Ru3RhCo3 in R3m, (11-20) surface, 5.2 Å film; r²SCAN (remark: doubtful); work function φ: 4.5 eV
Au2Pd3Sn2 in C2/m, (100) surface, 9.0 Å film; r²SCAN; work function φ: 4.6 eV
AuPt2Y3Zn3, (10-10)-oriented film, ≈13-Å-thick layer; PBEsol; work function φ: 3.4 eV
Al2PAs in R-3m, (11-20) surface, 9.0 Å film; LDA; work function φ: 4.9 eV
AgGaLaSc in No. 216, (1 1 0) facet, slab thickness = 7.6 Å; HISS; work function φ: 3.4 eV
IrNi5 in No. 8, (0 1 0) facet, slab thickness = 5.1 Å; HSE06; work function φ: 4.2 eV
ordered W0.5Mo0.5Ge in No. 187, (11-20) facet, slab thickness = 7.9 Å; r²SCAN (remark: doubtful); work function φ: 4.5 eV
AlHf4P in No. 124, (1 0 1) facet, slab thickness = 4.1 Å; MVS; work function φ: 3.8 eV